First-principles data

compound & symmetry & case & theory & result \\
\hline
LaAuN & P4/nmm & - & r²SCAN & lattice parameter along the a axis 3.675 Å; c-axis lattice parameter 8.162 Å; mass per unit volume 10.54 g/cm3; mean nearest-neighbour distance 2.379 Å \\
Ti-Cu-Al compound Ti$_{3}$Cu$_{2}$Al & P4/mmm, no. 123 & - & r²SCAN & lattice parameter along the a axis 2.816 Å; c-axis lattice parameter 11.14 Å; mass per unit volume 5.598 g/cm3; mean nearest-neighbour distance 2.699 Å \\
In2AlN3 & I-4m2 & +0.75% biaxial strain in the (001) plane & r²SCAN & lattice parameter along the a axis 3.396 Å; c-axis lattice parameter 14.32 Å; mass per unit volume 6.004 g/cm3; mean nearest-neighbour distance 2.043 Å; shortest N nearest-neighbour distance 1.939 Å; first-shell N bond distance (max.) 2.157 Å \\
platinum germanide (Pt$_{2}$Ge) & I4/mmm, no. 139 & - & r²SCAN & lattice parameter along the a axis 3.976 Å; c-axis lattice parameter 6.310 Å; mass per unit volume 15.41 g/cm3; mean nearest-neighbour distance 2.538 Å \\